{"compound": "hydroxylated m-HfO₂(-111) with terminal and bridging OH coverages of 2.3 and 2.3 nm⁻²", "system": "O atom (bonded to H and S; donating an H bond to O) of intact adsorbed MeSO3H, adsorbate coverage of 0.76 per nm²", "method": "r²SCAN on r²SCAN+rVV10 geometries", "remark": "at best metastable, as a reacted form is lower", "Q_Bader of O (ground state) [e]": -1.30, "q_Bader(O) with the core hole (hole charge included) [e]": -0.80, "change in adsorbate Bader electron population from the ground state to the core-hole state (overestimates electron transfer)": 0.17}
{"compound": "TMS-functionalized α-cristobalite SiO₂(101) with 2.4 O-TMS and 2.4 OH per nm²", "system": "surface O atom (bonded to H and Si, and to Al of the adsorbate; 3.3 Å below the adsorbate-free surface's top heavy atom) beside intact adsorbed AlMe2(OiPr), adsorbate coverage of 0.61 per nm²", "method": "r²SCAN on r²SCAN+rVV10 geometries", "remark": "one of several forms of this termination", "Q_Bader of O (ground state) [e]": -1.53, "q_Bader(O) with the core hole (hole charge included) [e]": -0.94}
{"compound": "hydroxylated α-Al₂O₃(0001) surface with 15.3 bridging OH groups per nm²", "system": "surface O atom (bonded to H and 2 Al, and to Mo of the adsorbate; level with the adsorbate-free surface's top heavy atom) beside the adsorbed product of the step O-H* + O-MoF5* → (O)2MoF4* + HF (earlier: MoF6 binds at O-H and loses F as HF), adsorbate coverage of 0.73 per nm²", "method": "r²SCAN on r²SCAN+rVV10 geometries", "remark": "the product may have lower forms", "Q_Bader of O (ground state) [e]": -1.43, "q_Bader(O) with the core hole (hole charge included) [e]": -0.91}
{"compound": "hydroxyl-covered monoclinic ZrO₂(-111) with a bridging OH density of 4.5 × 10¹⁴ cm⁻²", "system": "O atom (bonded to H and C; donating an H bond to O) of intact adsorbed acetic acid, adsorbate coverage of 0.75 per nm²", "method": "r²SCAN on r²SCAN+rVV10 geometries", "remark": "at best metastable, as a reacted form is lower; a bond of the surface opens", "Q_Bader of O (ground state) [e]": -1.25, "q_Bader(O) with the core hole (hole charge included) [e]": -0.71, "change in adsorbate Bader electron population from the ground state to the core-hole state (overestimates electron transfer)": 0.17}